Compound; Case; Theory; Remark; Core-level C 1s binding energy (from the Fermi level, calibrated to one measured line) [eV]
Ir(111), with a quarter layer of O in fcc hollows (2×2); "C atom (bonded to O and Co; one of 2 alike) of intact adsorbed Co(CO)3(NO), coverage 0.98 per nm²"; PBEsol ΔSCF on r²SCAN+rVV10 geometries; "its lab check passed, but had no case like this; partly dissociated, with a bond stretched by over 18%; at best metastable, as a reacted form is lower"; 286.08